First-principles data

formula  system  functional  B-N WBO (bond to leaving group)  charge of the central B in Knizia's intrinsic atomic orbital scheme [e]  IAO charge on the leaving N [e]
the third transition state in the aqueous cleavage of the B-N bond of B(NH2)(OH)-NHB(NH2)2 (a cluster model of boron nitride) by water (helped by H3PO4)  3 further explicit waters, etchant at 1 mol/L, associative path; at this point: H transfer  ωB97M-V/SMD//B3LYP-D4  0.70  0.85  -0.81